Within DFT-r2SCAN, ScZn2Al in Cmcm is found to have a volume of 16.4 A^3/atom.

Within DFT-r2SCAN, Co8Pt3 in C2/m is found to have a resistivity × MFP, worst axis of 11.5 ×10⁻¹⁶ Ω m² and a charge-current spin polarization Pj of 51 %.

Within DFT-r2SCAN, BaPd2Ga2Al in Cmcm is found to have a hyperbolic window width of 0.00 eV and a mean interband ε″ (800–2500 nm) of 35.

Within r2SCAN+rVV10, BaSr2CaTe4 in P2/m is found to have an effective electron mass at 3° to the [101] direction of 0.36 m0, a conduction-band effective mass along b of 0.37 m0 and an effective electron mass at 3° to the [10−1] direction of 0.40 m0.